lithium fluorosulfate (C2/m) by HSE06 → calculated direct gap Eg^dir 8.18 eV, calculated electronic band gap Eg with SOC included 8.18 eV
Cs2RbPb2Cl7 (I4/mmm) by HSE06 → calculated direct gap Eg^dir 3.17 eV, calculated electronic band gap Eg with SOC included 2.13 eV, calculated direct band gap with SOC 2.13 eV
Ag5F7 (P-1) by HSE06 → calculated direct gap Eg^dir 0.80 eV
BiGa2CrO6 (C2/c) by HSE06 → calculated direct gap Eg^dir 3.74 eV, calculated electronic band gap Eg with SOC included 3.61 eV
CaFePuO6 (P-31c) by HSE06 → calculated direct gap Eg^dir 2.76 eV
ZnNiTiO(PO4)2 (Pnma) by HSE06 → calculated direct gap Eg^dir 4.87 eV
Na2AgYBr6 (R3) by HSE06 → calculated direct gap Eg^dir 4.71 eV, calculated electronic band gap Eg with SOC included 4.56 eV
ordered Ba0.5Sr0.5Ga2O4 (Imm2) by GW (G₀W₀@r2SCAN) → calculated direct gap Eg^dir 5.86 eV, VBM quasiparticle weight Z 0.78, quasiparticle weight at the conduction band minimum 0.85, calculated electronic band gap Eg with SOC included 5.86 eV, calculated direct band gap with SOC 5.86 eV
C17H12FNO3 (P21) by HSE06 → calculated direct gap Eg^dir 3.71 eV, calculated electronic band gap Eg with SOC included 3.63 eV
U3Ni3Sb4 (I-43d) by HSE06 → calculated direct gap Eg^dir 1.15 eV [observed: band gap = 0.27 eV (Y3Au3Sb4 type, polycrystal, thermal gap from exp(Eg/2kT) above about 230 K, resistivity and Hall effect)]
C20H22N8Pd (P-1) by HSE06 → calculated direct gap Eg^dir 3.20 eV, calculated electronic band gap Eg with SOC included 3.13 eV
thallous thiocyanate (Pbcm) by HSE06 → calculated direct gap Eg^dir 3.06 eV, calculated electronic band gap Eg with SOC included 2.44 eV, calculated direct band gap with SOC 2.82 eV
YBi3Cr4O12 (Pm) by HSE06 → calculated direct gap Eg^dir 3.92 eV, calculated electronic band gap Eg with SOC included 3.42 eV
C18H16N2O (P-1) by HSE06 → calculated direct gap Eg^dir 2.93 eV, calculated electronic band gap Eg with SOC included 2.85 eV
SnSiSe3 (P21/c) by HSE06 → calculated direct gap Eg^dir 2.23 eV, calculated electronic band gap Eg with SOC included 2.17 eV, calculated direct band gap with SOC 2.18 eV
K2AcReN4 (I-4) by HSE06 → calculated direct gap Eg^dir 2.85 eV, calculated electronic band gap Eg with SOC included 2.68 eV, calculated direct band gap with SOC 2.68 eV
C10H19NO (P21) by r2SCAN+rVV10 → calculated direct gap Eg^dir 5.19 eV
ScOsO4 (P21/c) by HSE06 → calculated direct gap Eg^dir 2.21 eV
SrAcCuO4 (Cmcm) by HSE06 → calculated direct gap Eg^dir 1.93 eV, calculated electronic band gap Eg with SOC included 1.93 eV
C3H9Cl3GaOP (Cc) by HSE06 → calculated direct gap Eg^dir 6.66 eV, calculated electronic band gap Eg with SOC included 6.57 eV
C8H6F3IO6S (P-1) by HSE06 → calculated direct gap Eg^dir 4.35 eV, calculated electronic band gap Eg with SOC included 4.34 eV, calculated direct band gap with SOC 4.36 eV
Cs2ThU3O12 (R-3m) by HSE06 → calculated direct gap Eg^dir 3.83 eV, calculated electronic band gap Eg with SOC included 3.39 eV, calculated direct band gap with SOC 3.39 eV
Na2TiV2Se6 (P-1) by HSE06 → calculated direct gap Eg^dir 0.67 eV
sodium zinc antimonide (P4/nmm) by HSE06 → calculated direct gap Eg^dir 0.08 eV, calculated electronic band gap Eg with SOC included 0.00 eV